DFT results

- TS2 structure on the Cd–Se cleavage pathway of Cd(OH)(H2O)2-SeH (a molecular model of CdSe) reacting with HCl in water, 3 further explicit waters, etchant at 1 mol/L, its parts already together, a path on which the metal first binds the new group; at this point: Cd-Se breaks: B3LYP-D4/C-PCM Cd-Se distance (bond to the leaving group) 3.651 Å, magnitude of the imaginary frequency 48 cm-1
- TS2 structure on the Cd–Se cleavage pathway of Cd(OH)(H2O)2-SeH (a molecular model of CdSe) reacting with HF in water, 3 further explicit waters, etchant at 1 mol/L, a path on which the metal first binds the new group; at this point: Cd-O forms and Cd-Se breaks: B3LYP-D4/C-PCM Cd-Se distance (bond to the leaving group) 3.389 Å, magnitude of the imaginary frequency 60 cm-1, Cd-O distance (forming bond) 2.423 Å, angle between the forming bond and the bond to the leaving group 66 degrees